Simulation summary

Task: estimate the DFT-r2SCAN result for a Ga atom (with a share of the trapped electrons; neighbours O at 1.82, 1.87 and 1.94 Å; nearest metal In at 2.57 Å; 2.69 Å from the defect) at an O vacancy holding one H (charge -1; as H on metal; the missing O was bonded to 1 In, 1 Ga and 2 Zn; nearest metals Zn at 1.9 Å, Zn at 2.1 Å, In at 2.7 Å, Ga at 2.7 Å and Zn at 3.1 Å) in amorphous InGaZnO4 (remark: not checked against measurements; a learned potential made the glass; metals trap two of the electrons, and in HSE06 such forms are almost never as stable as charge +1; without the cell's charged background, about 0.2 eV higher per unit of positive charge; with the core hole its sign may differ).
Answer: initial-state Ga 1s binding energy relative to the average for gallium in the defect-free film -0.14 eV and change in the atom's initial-state Ga 1s binding energy on introducing the defect -0.03 eV